First-principles data

HSE06 predicts that near-interface oxygen vacancy in a-Al$_{2}$O$_{3}$/a-InGaZn$_{4}$O$_{7}$ (d = 4.1 Å from interface 1 into a-Al$_{2}$O$_{3}$, local coordination 3 × Al) (remark: one site in one model; this method missed its lab check) has an isotropic part of the 27Al hyperfine tensor at the atom with the largest spin, charge state +1 of 752.8 MHz.